crystal; case; theory; remark; Bader charge of F (ground state) [e]
hydroxylated (001) face of anatase-phase TiO2 bearing 4.7 terminal OH groups per square nanometer; "F atom (bonded to Xe; accepting an H bond from O) of intact adsorbed XeF2, adsorbed at an areal density of 0.78/nm²"; r2SCAN on r2SCAN+rVV10 geometries; "the real surface's full reconstruction is left out; at best metastable, as a reacted form is lower"; -0.60